Task: estimate the DFT-r2SCAN result for Al4 Au3 Cu1 La2 in P-4m2, #115.
Answer: La 5d PDOS at EF (states/eV/La atom) 1.07, La 4f PDOS at EF (states/eV/La atom) 0.093, Cu 3d PDOS at EF (states/eV/Cu atom) 0.14, Au 5d PDOS at EF (states/eV/Au atom) 0.11 and Al 3p PDOS at EF (states/eV/Al atom) 0.53

Q: What does DFT-r2SCAN give for Ca5 La1 Zn6 in Cmmm, #65?
A: The Ca 3d PDOS at EF (states/eV/Ca atom) is 0.59, the La 5d PDOS at EF (states/eV/La atom) is 1.11, the La 4f PDOS at EF (states/eV/La atom) is 0.16 and the Zn 3d PDOS at EF (states/eV/Zn atom) is 0.006.

Q: What does r2SCAN+U+rVV10 give for Ag1 Br5 Cu1 Tl2 in Cmc2_1, #36?
A: The Tl 6s PDOS at EF (states/eV/Tl atom) is 0.37, the Tl 6p PDOS at EF (states/eV/Tl atom) is 0.039, the Ag 4d PDOS at EF (states/eV/Ag atom) is 0.67, the Cu 3d PDOS at EF (states/eV/Cu atom) is 0.50 and the Br 4p PDOS at EF (states/eV/Br atom) is 0.55.

Task: estimate the DFT-r2SCAN result for Au3 Bi1 Sn1 in P2_1/c, #14.
Answer: Au 5d PDOS at EF (states/eV/Au atom) 0.090, Sn 5s PDOS at EF (states/eV/Sn atom) 0.085, Sn 5p PDOS at EF (states/eV/Sn atom) 0.47, Bi 6s PDOS at EF (states/eV/Bi atom) 0.023 and Bi 6p PDOS at EF (states/eV/Bi atom) 0.58

Q: What does DFT-r2SCAN give for ZrAg2Au in I-4m2?
A: The Zr 4d PDOS at EF (states/eV/Zr atom) is 1.61, the Ag 4d PDOS at EF (states/eV/Ag atom) is 0.075 and the Au 5d PDOS at EF (states/eV/Au atom) is 0.099.

Task: estimate the DFT-r2SCAN result for Ag1 Ti2 in I4/mmm, #139.
Answer: Ti 3d PDOS at EF (states/eV/Ti atom) 0.61 and Ag 4d PDOS at EF (states/eV/Ag atom) 0.036

Q: What does DFT-r2SCAN give for Y4Fe3Al16 in P4/mmm?
A: The Y 4d PDOS at EF (states/eV/Y atom) is 0.33, the Fe 3d PDOS at EF (states/eV/Fe atom) is 0.82 and the Al 3p PDOS at EF (states/eV/Al atom) is 0.18.

Q: What does DFT-r2SCAN give for VRh2Ir8 in C2/m?
A: The V 3d PDOS at EF (states/eV/V atom) is 0.80, the Rh 4d PDOS at EF (states/eV/Rh atom) is 1.09 and the Ir 5d PDOS at EF (states/eV/Ir atom) is 0.79.

Q: What does DFT-r2SCAN give for V3Te4 in C2/m?
A: The V 3d PDOS at EF (states/eV/V atom) is 1.07, the Te 5s PDOS at EF (states/eV/Te atom) is 0.016 and the Te 5p PDOS at EF (states/eV/Te atom) is 0.21.

Task: estimate the DFT-r2SCAN result for B2 Ga1 Rh5 Y2 in P4/mbm, #127.
Answer: Y 4d PDOS at EF (states/eV/Y atom) 0.26, Rh 4d PDOS at EF (states/eV/Rh atom) 0.31, Ga 4s PDOS at EF (states/eV/Ga atom) 0.016, Ga 4p PDOS at EF (states/eV/Ga atom) 0.23 and B 2p PDOS at EF (states/eV/B atom) 0.16

Q: What does DFT-r2SCAN give for Ba2 Ga1 Ge1 Pt6 in R-3m, #166?
A: The Ba 5d PDOS at EF (states/eV/Ba atom) is 0.30, the Pt 5d PDOS at EF (states/eV/Pt atom) is 0.41, the Ga 4s PDOS at EF (states/eV/Ga atom) is 0.021, the Ga 4p PDOS at EF (states/eV/Ga atom) is 0.30, the Ge 4s PDOS at EF (states/eV/Ge atom) is 0.027 and the Ge 4p PDOS at EF (states/eV/Ge atom) is 0.65.

Q: What does DFT-r2SCAN give for Fe2Ni3 in Fdd2?
A: The Fe 3d PDOS at EF (states/eV/Fe atom) is 0.57 and the Ni 3d PDOS at EF (states/eV/Ni atom) is 0.46.